DFT results

Crystal & Space group & System & Theory & Remark & Result \\
\hline
UIrSn & P-62m & - & DFT (PBEsol) & - & V/N 20.4 Å³/atom \\
KSnFI2 & P21/m, #11 & ultrathin sheet, 2-layer-thick film & HISS & - & electron affinity χ 2.62 eV \\
Ta3Mo5 & P4/mmm, #123 & neutral Ta_Mo defect (next to 8 Mo), supercell size: 32 atoms & r2SCAN meta-GGA & - & average outward breathing displacement of the defect's nearest neighbours 0.024 Å; largest host-atom relaxation distance 0.024 Å \\
Zn4S3Te(11-20) surface & R3m, #160 & 9.8 Å thick film & HSE06 hybrid DFT & - & surface energy γ 0.28 J/m2 \\
V5RhSi2 & P-4m2, #115 & Cu_Rh defect, substituted fraction x = 1/4 & v2-sregTM & - & mean density of states in a window of roughly ±0.4 eV centred on EF 0.736 states/eV per atom \\
Hf5Zr3N8 & P2/m, #10 & - & DFT-LDA & doubtful: it includes the strain energy of another functional's geometry & formation energy from the elements -2.16 eV atom⁻¹ \\
Fr2Na3Br5 & C2/m & (010) surface, 7.0 Å film & r2SCAN meta-GGA & - & electron affinity χ 1.64 eV \\
Ag12SnGeS2O16 & I-4m2 & - & AM05 & - & theoretical bandgap energy 0.00 eV \\